First-principles data

BuOH adsorbed on bare θ-TaN(0001), ending in Ta (coverage 1.12 per nm², intact) was studied in r²SCAN+rVV10 (remark: the surface is metastable, as it has a lower form; at best metastable, as a reacted form is lower in r2SCAN+rVV10), where its shortest O(adsorbate)-Ta(surface) bond length equals 2.18 angstrom, its largest C-O bond length change upon adsorption equals 0.031 angstrom, its largest O-H bond length change upon adsorption equals 0.011 angstrom and its largest C-H bond length change upon adsorption equals 0.010 angstrom.